{"formula": "Ca4MgAl3", "sg": "Pbcm", "xc": "r²SCAN", "average Bader volume of Ca [Å³]": 16.9, "average Bader volume of Mg [Å³]": 18.3, "average Bader volume of Al [Å³]": 44.3}
{"formula": "FrRb2Ag3As2", "sg": "R-3m", "xc": "r²SCAN+rVV10", "average Bader volume of Fr [Å³]": 41.7, "average Bader volume of Rb [Å³]": 27.1, "average Bader volume of Ag [Å³]": 25.7, "average Bader volume of As [Å³]": 34.3}
{"formula": "La2PtIn3", "sg": "P6_3/mmc", "xc": "r²SCAN", "average Bader volume of La [Å³]": 24.4, "average Bader volume of Pt [Å³]": 27.3, "average Bader volume of In [Å³]": 24.0}
{"formula": "NbON", "sg": "P1", "xc": "r²SCAN", "average Bader volume of Nb [Å³]": 9.2, "average Bader volume of O [Å³]": 11.4, "average Bader volume of N [Å³]": 11.6}
{"formula": "CsPtNpO6", "sg": "Imma", "xc": "r²SCAN", "average Bader volume of Cs [Å³]": 37.0, "average Bader volume of Pt [Å³]": 12.0, "average Bader volume of Np [Å³]": 13.7, "average Bader volume of O [Å³]": 14.2}
{"formula": "Ti4NbNi4P4", "sg": "I4/m", "xc": "r²SCAN", "average Bader volume of Ti [Å³]": 9.9, "average Bader volume of Nb [Å³]": 16.4, "average Bader volume of Ni [Å³]": 11.2, "average Bader volume of P [Å³]": 16.6}
{"formula": "ordered K0.5Li0.5AgCl3", "sg": "P1", "xc": "r²SCAN+rVV10", "average Bader volume of K [Å³]": 21.3, "average Bader volume of Li [Å³]": 4.1, "average Bader volume of Ag [Å³]": 16.8, "average Bader volume of Cl [Å³]": 30.6}
{"formula": "Ba2AgZn3Sn4", "sg": "P-4m2", "xc": "r²SCAN", "average Bader volume of Ba [Å³]": 27.7, "average Bader volume of Ag [Å³]": 23.6, "average Bader volume of Zn [Å³]": 19.8, "average Bader volume of Sn [Å³]": 30.1}
{"formula": "Nb5Mn4P4", "sg": "I4/m", "xc": "r²SCAN", "average Bader volume of Nb [Å³]": 14.2, "average Bader volume of Mn [Å³]": 10.7, "average Bader volume of P [Å³]": 16.4}
{"formula": "Cu9Au2Ge", "sg": "P4/mmm", "xc": "r²SCAN", "average Bader volume of Cu [Å³]": 11.4, "average Bader volume of Au [Å³]": 18.1, "average Bader volume of Ge [Å³]": 14.8}
{"formula": "Sr2RhPtZn6", "sg": "Fm-3m", "xc": "r²SCAN", "average Bader volume of Sr [Å³]": 21.2, "average Bader volume of Rh [Å³]": 23.3, "average Bader volume of Pt [Å³]": 27.2, "average Bader volume of Zn [Å³]": 21.5}
{"formula": "MgCdMnTe3", "sg": "P3m1", "xc": "r²SCAN+rVV10", "average Bader volume of Mg [Å³]": 7.6, "average Bader volume of Cd [Å³]": 24.1, "average Bader volume of Mn [Å³]": 17.6, "average Bader volume of Te [Å³]": 49.5}